Calculated properties

## hydroxylated α-Al2O3(0001), with 15.3 bridging OH per nm², band of the bend of OH bonded to two Al (the 2nd highest in wavenumber of 3 such; one mode per cell) at the reacting site before the step O-H* + MoOCl4 → O-MoOCl3* + HCl, 1.4 nm² cell
PBEsol results
remark: not checked against measurements; less sure, as it couples to atoms that were held; rough, from few k-points
IR intensity per cell summed over both in-plane directions: 25 km/mol

## OH-terminated α-cristobalite SiO2(101) with 4.9 single Si-OH groups per nm², band of the bend of OH bonded to Si (the lower in wavenumber of 2 such; one mode per cell) at the reacting site after the step O-SiH3* + H2O → O-SiH2(OH)* + H2 (earlier: SiH3(NiPr2) binds at O-H and loses NiPr2 as HNiPr2), cell area 1.6 nm²
PBEsol results
remark: not checked against measurements; the product may have lower forms; rough, from few k-points
IR intensity per cell summed over both in-plane directions: 88 km/mol

## clean Si(001)-2×1, band of the twist of SiH2 bonded to C and Si (mixed with the rock of CH3 bonded to Si; one mode per cell) at the reacting site after the step SiH3CH3(g) → SiH2CH3* + H* (at the two atoms of one dimer (bare Si and bare Si)), 2.4 nm² cell
PBEsol results
remark: not checked against measurements; the product may have lower forms
IR band intensity per simulation cell (electric field along the surface normal): 0.0 km/mol

## clean Si0.25Ge0.75(001)-2×1, band of the umbrella of GeH3 bonded to Si (one mode per cell) at the reacting site after the step GeH4(g) → GeH3* + H* (at the two atoms of one dimer (bare Si and bare Si)), cell area 2.5 nm²
PBEsol results
remark: not checked against measurements; the product may have lower forms; rough, from few k-points
IR intensity per cell summed over both in-plane directions: 140 km/mol

## 4H-SiC(0001) passivated with one OH group per surface silicon, band of the symmetric C-H stretch of CH3 bonded to Si (3 modes per cell) at the reacting site after the step O-H* + SiMe3(NMe2) → O-SiMe3* + HNMe2, cell area 1.0 nm²
r²SCAN+rVV10 results
remark: not checked against measurements; an idealized termination; the product may have lower forms
IR band intensity per simulation cell (electric field along the surface normal): 9.7 km/mol

## aminated monoclinic HfO2(001), with 3.8 bridging NH2 and 3.8 bridging OH per nm², band of the symmetric N-H stretch of NH2 bonded to two Hf (4 modes per cell), cell area 1.1 nm²
PBEsol results
remark: not checked against measurements; rough, from few k-points
IR intensity per cell summed over both in-plane directions: 1.0 km/mol

## dimerized Ge(100)-(2×1) slab with one Ge–OH and one Ge–H bond per dimer (all Ge–OH on the same side of the row), band of the bend of GeH bonded to three Ge (2 modes per cell) at the reacting site before the step O-H* + MoO2Cl2 → O-MoO2Cl* + HCl, cell area 1.3 nm²
r²SCAN+rVV10 results
remark: not checked against measurements; this method's intensities are noisy on Si and Ge, and weak ones by twofold or more
IR band intensity per simulation cell (electric field along the surface normal): 0.2 km/mol

## β-Si3N4(0001) surface terminated with 6.0 NH2 and 6.0 NH per nm², band of the skeletal bend at C bonded to Mo and O (mixed with the skeletal bend at Mo bonded to five C and N; the lower in wavenumber of 2 such; one mode per cell) at the reacting site after the step Mo(CO)6 → Mo(CO)5* + CO, cell area 1.5 nm²
PBEsol results
remark: not checked against measurements; the product may have lower forms
IR band intensity per simulation cell (electric field along the surface normal): 0.3 km/mol

## AlN(10-10) fully covered with Al–NH2 and N–H groups (one adsorbate per top-layer Al or N), band of the rock of CH3 bonded to C (mixed with the rock of CH3 bonded to N; the highest in wavenumber of 3 such; 3 modes per cell) at the reacting site after the step N-H* + Hf(NEtMe)4 → N-Hf(NEtMe)3* + HNEtMe, cell area 0.9 nm²
r²SCAN+rVV10 results
remark: not checked against measurements; noisy force constants; the product may have lower forms
IR band intensity per simulation cell (electric field along the surface normal): 3.2 km/mol

## clean Ru(0001), band of the up-and-down vibration of H bonded to three Ru (one mode per cell) at the reacting site after the step aniline → NHPh* + H* (aniline dissociates at a bond to H), cell area 1.0 nm²
rev-vdW-DF2 results
remark: not checked against measurements; the product may have lower forms
IR band intensity per simulation cell (electric field along the surface normal): 0.0 km/mol

## GaN(0001), with three Cl for every four top Ga atoms, band of the Ga-Cl stretch of Cl bonded to Ga (mixed with the motion of the slab's own bonds; 3 modes per cell), cell area 1.0 nm²
PBEsol results
remark: not checked against measurements; the slab has an unscreened polarization field; less sure, as it couples to atoms that were held
IR band intensity per simulation cell (electric field along the surface normal): 37 km/mol